Computed values

1. BCPd6 (space group P312): HSE06 hybrid DFT (remark: doubtful: it includes the strain energy of another functional's geometry) mixing enthalpy with respect to P6322 Pd3B and P6322 Pd3C 2.592 meV per atom